crystal, system, method, remark, result
the reaction SiH3CH3* → SiH2CH3* + H* on Si-terminated C54-TiSi2(111) precovered with 15.4 F per nm², 1.36 nm² cell, rev-vdW-DF2, "this method missed its lab check on clean surfaces' barriers; the layer has a lower arrangement that the search missed; the surface itself rearranges; counts from the reactant's rearranged layer; the top may be too high, as its layer is in a higher form than the reactant's; may include a further rebuilding of the surface", energy of the transition state relative to the gas-phase reactant 1.74 eV
dissociation CH₃CH₂OH* → CH₂CH₂OH* + H* on the Mo(110) surface precovered with 1.1 toluene molecules per nm², surface cell area 1.75 nm², optB88-vdW//rev-vdW-DF2, the same calculation in rev-vdW-DF2 missed its lab check on clean surfaces' barriers; any barrier to entering the layer is left out, energy of the transition state relative to the gas-phase reactant -0.10 eV
dissociation of adsorbed CH₃CH₂OH into CH₃CH₂O* and H* on Rh(111) bearing 1.3 hexafluoroacetylacetonate per nm², "1.57 nm² cell, hfac: hexafluoroacetylacetonate", rev-vdW-DF2, this method missed its lab check on clean surfaces' barriers; any barrier to entering the layer is left out, energy of the transition state relative to the gas-phase reactant -0.09 eV
the reaction CH3CH2OH* → CH3CH2O* + H* on Ir(111) precovered with 2.9 PF3 per nm², 1.03 nm² cell, rev-vdW-DF2, this method missed its lab check on clean surfaces' barriers; any barrier to entering the layer is left out, energy of the transition state relative to the gas-phase reactant -0.15 eV
RuCl₂(CO)₃* → RuCl₂(CO)₂* + CO* on Ru(0001) precovered with 23.6 B atoms/nm², surface cell area 1.02 nm², rev-vdW-DF2, "this method missed its lab check on clean surfaces' barriers; the layer has a lower arrangement that the search missed; the barrier may be too high, as the path starts above the reactants' lowest state; the saddle has no imaginary mode on a rigid slab; the search may have missed a lower arrangement of the layer; a lower path, on which other bonds change too, may exist", "energy of the transition state relative to the gas-phase reactant -2.10 eV; energy of the transition state less that on the clean surface, both relative to the gas 2.54 eV"
SiH₃CH₃(a) → CH₃(a) + SiH₃(a) on Si-terminated NiSi₂(111) with 5.2 adsorbed CH₂CHCH₂ per nm², surface cell area 1.15 nm², optB88-vdW//rev-vdW-DF2, "the same calculation in rev-vdW-DF2 missed its lab check on clean surfaces' barriers; the layer has a lower arrangement that the search missed; the barrier may be too high, as the path starts above the reactants' lowest state; the layer rearranges into a higher form than its reference, and a lower one may exist; the search may have missed a lower arrangement of the layer", energy of the transition state relative to the gas-phase reactant 3.11 eV
reaction Al(CH₃)₂Cl* → Al(CH₃)Cl* + CH₃* on the Al/Ni termination of NiAl(110) precovered by PF₃ at 3.2 per nm², surface cell area 0.94 nm², RPBE//rev-vdW-DF2, -, "energy of the transition state relative to the gas-phase reactant 1.25 eV; energy of the transition state less that on the clean surface, both relative to the gas 1.19 eV"
reaction Si3H8* → SiH3SiH2* + SiH3* on Ru/Si-terminated CsCl-type RuSi(110) precovered with 3.1 PF3 per nm², surface cell area 0.97 nm², optB88-vdW//rev-vdW-DF2, "the same calculation in rev-vdW-DF2 missed its lab check on clean surfaces' barriers; the saddle has no imaginary mode on a rigid slab; the barrier may be too low, as DFT didn't follow the whole path", "energy of the transition state relative to the gas-phase reactant -1.06 eV; energy of the transition state less that on the clean surface, both relative to the gas 1.37 eV"
the reaction TiCpCl3* → TiCl3* + (Cp)* on Al-terminated γ-TiAl(110) precovered with 19.0 Ti per nm², 1.37 nm² cell, rev-vdW-DF2, "this method missed its lab check on clean surfaces' barriers; the barrier may be far too high, as the path may not begin at the reactant's lowest pose; the surface itself rearranges; the layer rearranges into a lower form than its reference; the path may rise further; only an estimate, as no saddle converged", energy of the transition state relative to the gas-phase reactant -5.22 eV
"Al(CH₃)₃(ads) → Al(CH₃)₂(ads) + CH₃(ads) on Al₃Ta(110) (Al termination, Br precoverage 7.2 nm⁻²)", surface cell area 1.4 nm², r2SCAN+rVV10//rev-vdW-DF2, the same calculation in rev-vdW-DF2 missed its lab check on clean surfaces' barriers; the layer has a lower arrangement that the search missed; the surface itself rearranges; counts from the reactant's rearranged layer; may include a further rebuilding of the surface; any barrier to entering the layer is left out, energy of the transition state relative to the gas-phase reactant -0.12 eV
reaction SiH₃Cl* → SiH₃* + Cl* on Si-terminated NbSi₂(101̄2) precovered with 7.8 CH₃ per nm², surface cell area 1.53 nm², rev-vdW-DF2, "this method missed its lab check on clean surfaces' barriers; the barrier may be too high, as the path starts above the reactants' lowest state; the surface itself rearranges; the layer rearranges into a higher form than its reference, and a lower one may exist; may include a further rebuilding of the surface; the barrier may be too low, as DFT didn't follow the whole path", "energy of the transition state relative to the gas-phase reactant 0.46 eV; energy of the transition state less that on the clean surface, both relative to the gas 1.24 eV"
reaction Ni(dmap)2* → Ni(CH3N(CH3)CH2C(CH3)O)(dmap)* + H* on Ni/Si-terminated NiSi(111) precovered with 2.6 N(CH3)2 per nm², "1.54 nm² cell, dmap: 1-dimethylamino-2-propoxide", RPBE//rev-vdW-DF2, "the layer rearranges into a higher form than its reference, and a lower one may exist; a lower path, on which other bonds change too, may exist; any barrier to entering the layer is left out", energy of the transition state relative to the gas-phase reactant 2.94 eV
reaction MoH2Cp2* → MoHCp2* + H* on Si-terminated tetragonal MoSi2(112) precovered with 7.3 H per nm², surface cell area 1.65 nm², rev-vdW-DF2, this method missed its lab check on clean surfaces' barriers; the surface itself rearranges; any barrier to entering the layer is left out, energy of the transition state relative to the gas-phase reactant -0.77 eV
reaction Rh(CH2CHCH2)(CO)2* → Rh(CH2CHCH2)(CO)* + CO* on Si-terminated MnP-type RhSi(011) (axes b < a < c) precovered with 7.6 CH3 per nm², surface cell area 1.58 nm², r2SCAN+rVV10//rev-vdW-DF2, "the same calculation in rev-vdW-DF2 missed its lab check on clean surfaces' barriers; the barrier may be far too high, as the path may not begin at the reactant's lowest pose; the layer rearranges into a higher form than its reference, and a lower one may exist; the search may have missed a lower arrangement of the layer", energy of the transition state relative to the gas-phase reactant -0.16 eV
the reaction CoCp2* → Co(cyclo[CCHCHCHCH])(Cp)* + H* on Co/Si-terminated CoSi(100) precovered with 2.6 N(CH3)2 per nm², 1.56 nm² cell, optB88-vdW//rev-vdW-DF2, the same calculation in rev-vdW-DF2 missed its lab check on clean surfaces' barriers; any barrier to entering the layer is left out, energy of the transition state relative to the gas-phase reactant -0.70 eV
"SiCl₄* → SiCl₃* + Cl* on I-precovered, Si-terminated TaSi₂(101̄2) (6.5 I/nm²)", surface cell area 1.53 nm², optB88-vdW//rev-vdW-DF2, "the same calculation in rev-vdW-DF2 missed its lab check on clean surfaces' barriers; the barrier may be too high, as the path starts above the reactants' lowest state; the surface itself rearranges; the layer rearranges into a higher form than its reference, and a lower one may exist; the search may have missed a lower arrangement of the layer; DFT didn't follow the whole path", "energy of the transition state relative to the gas-phase reactant 2.53 eV; energy of the transition state less that on the clean surface, both relative to the gas 2.51 eV"